Q: What does r²SCAN give for half-Heusler MgNiSb [F-43m]?
A: The mean linear thermal expansion at 300 K in the full quasi-harmonic approximation by r2SCAN is 14.6 10⁻⁶/K and the share of the positive part of the expansion at 300 K that modes with a negative Grüneisen parameter cancel, by r2SCAN is 0.0 %.

Task: estimate the r²SCAN, fully quasi-harmonic result for hexagonal ZrMoP [P-62m, hexagonal].
Answer: mean linear thermal expansion at 300 K in the full quasi-harmonic approximation by r2SCAN 7.0 10⁻⁶/K